Calculated properties

amorphous HfO2 with 6.7 F atoms/nm², surface F atom (bonded to Hf; 1.7 Å below the adsorbate-free surface's top heavy atom) beside intact adsorbed PH3, coverage 0.84 per nm² by r²SCAN on r²SCAN+rVV10 geometries (remark: one small patch, and a learned potential made the glass; the surface is metastable, as it has a lower form; a bond of the surface opens) -> ground-state q_Bader(F) -0.75 e, Bader charge on F in the core-hole state, including the charge of the hole 0.01 e